1. CsKI2O6 (Pm): HSE06+BSE binding energy E_b of the lowest-energy direct exciton 0.735 eV, excitation energy of the lowest-lying bright excitonic state 3.475 eV, BSE refractive index at 589 nm 1.939
2. CB4Cl6O (R3m): HSE06+BSE binding energy E_b of the lowest-energy direct exciton 2.482 eV, excitation energy of the lowest-lying bright excitonic state 3.156 eV, BSE refractive index at 589 nm 1.817
3. Ba3SrTaNbO9 (P3m1), ε_biax = +3% in the (0001) plane: G0W0+BSE binding energy E_b of the lowest-energy direct exciton 0.719 eV, excitation energy of the lowest-lying bright excitonic state 4.565 eV, BSE refractive index at 589 nm 2.113
4. Na2AgTlF6 (R3): HSE06+BSE binding energy E_b of the lowest-energy direct exciton 1.148 eV
5. AgYF4 (P4/mmm), using the AgSbF4 cell parameters: HSE06+BSE binding energy E_b of the lowest-energy direct exciton 2.118 eV, optical reflectance for 589 nm light 5.132 %, refractive index n (λ = 589 nm) 1.586
6. α-TeO2, +3% equibiaxial strain in (001), other strain components zero: HSE06+BSE binding energy E_b of the lowest-energy direct exciton 0.506 eV, optical reflectance for 589 nm light 18.33 %, refractive index n (λ = 589 nm) 2.497; vs measured: unstrained TeO2 (P41212): refractive index = 2.26 (at 633 nm)
7. Rb3TeO3F3 (R3): HSE06+BSE binding energy E_b of the lowest-energy direct exciton 2.725 eV, excitation energy of the lowest-lying bright excitonic state 2.854 eV
8. C6F4I2 (P21/c), at 2 gigapascals: HSE06+BSE binding energy E_b of the lowest-energy direct exciton 1.046 eV, BSE refractive index at 589 nm 2.104
9. SrO2 (C2/c), [010]–[001] shear strain: +2.25%: HSE06+BSE binding energy E_b of the lowest-energy direct exciton 2.458 eV, excitation energy of the lowest-lying bright excitonic state 4.648 eV, BSE refractive index at 589 nm 1.873
10. NaLa2TaO6 (P21/c), ε_biax = -1.5% in the (001) plane: HSE06+BSE (remark: doubtful) binding energy E_b of the lowest-energy direct exciton 0.974 eV, excitation energy of the lowest-lying bright excitonic state 5.047 eV, BSE refractive index at 589 nm 2.130
11. C5H6N2O5 (P-1): G0W0+BSE binding energy E_b of the lowest-energy direct exciton 2.071 eV, excitation energy of the lowest-lying bright excitonic state 4.115 eV, BSE refractive index at 589 nm 1.697
12. Mg2GeO4 (I-42d): HSE06+BSE binding energy E_b of the lowest-energy direct exciton 0.764 eV, excitation energy of the lowest-lying bright excitonic state 4.409 eV, BSE refractive index at 589 nm 1.746; vs measured: Mg2GeO4 (spinel, Fd-3m): refractive index = 1.768 (at 589 nm)
13. LiAs3O8 (C2/m), ε_biax = -3% in the (001) plane: G0W0+BSE binding energy E_b of the lowest-energy direct exciton 0.694 eV, excitation energy of the lowest-lying bright excitonic state 4.409 eV, BSE refractive index at 589 nm 1.800
14. rhombohedral S (R-3), at 4 GPa: HSE06+BSE binding energy E_b of the lowest-energy direct exciton 0.309 eV, BSE refractive index at 589 nm 2.902; vs measured: S (α, orthorhombic, Fddd) at ambient pressure: refractive index = 2.0377 (at 589 nm, orthorhombic)
15. SrTiO3 (Imma): G0W0+BSE binding energy E_b of the lowest-energy direct exciton 0.421 eV, optical reflectance for 589 nm light 17.41 %, refractive index n (λ = 589 nm) 2.432; vs measured: SrTiO3 (phase not stated): refractive index = 2.38 (4.2 to 300 K)
16. CdCN2 (R-3m): HSE06+BSE binding energy E_b of the lowest-energy direct exciton 0.448 eV, BSE refractive index at 589 nm 2.162
17. BaCaAl4O8 (Pm), -2.25% biaxial strain in the (100) plane, other dimensions held: HSE06+BSE binding energy E_b of the lowest-energy direct exciton 0.838 eV, excitation energy of the lowest-lying bright excitonic state 5.477 eV, optical reflectance for 589 nm light 9.466 %, refractive index n (λ = 589 nm) 1.889
18. NaSeO4 (P-1): HSE06+BSE binding energy E_b of the lowest-energy direct exciton 2.802 eV, excitation energy of the lowest-lying bright excitonic state 3.872 eV
19. Sr3CaZr4O12 (P-42m): HSE06+BSE binding energy E_b of the lowest-energy direct exciton 0.516 eV, BSE refractive index at 589 nm 2.169
20. beta-cristobalite SiO2 (I-42d): HSE06+BSE binding energy E_b of the lowest-energy direct exciton 1.506 eV, BSE refractive index at 589 nm 1.524; vs measured: SiO2 (amorphous): refractive index = 1.46 (glass); SiO2 (α-quartz, P3121): exciton binding energy = 0.6 eV (single crystal, approximate, absorption edge minus first exciton peak)
21. Cs3GaF6 (I4/mmm): HSE06+BSE binding energy E_b of the lowest-energy direct exciton 1.402 eV, energy at which optical absorption first reaches 10 per micrometre 6.519 eV, optical reflectance for 589 nm light 4.888 %, refractive index n (λ = 589 nm) 1.568
22. C7H9NO2Se (P1), on the lattice of C7H9NO2S: HSE06+BSE binding energy E_b of the lowest-energy direct exciton 1.609 eV, excitation energy of the lowest-lying bright excitonic state 4.090 eV, BSE refractive index at 589 nm 1.879
23. SrPbF6 (R-3), using the SrSnF6 cell parameters: HSE06+BSE binding energy E_b of the lowest-energy direct exciton 3.284 eV, excitation energy of the lowest-lying bright excitonic state 3.292 eV, BSE refractive index at 589 nm 1.548
24. CuNCO (P21/m), +1.5% equibiaxial strain in (001), other strain components zero: G0W0+BSE binding energy E_b of the lowest-energy direct exciton 1.398 eV, excitation energy of the lowest-lying bright excitonic state 4.333 eV, BSE refractive index at 589 nm 1.905